Computed values

With SG4, we obtain for Ga2Al2N3P (space group R3m) (+0.5% biaxial strain in the (0001) plane) a mean density of states in a window of roughly ±0.2 eV centred on E_F of 0.091 states/eV per atom.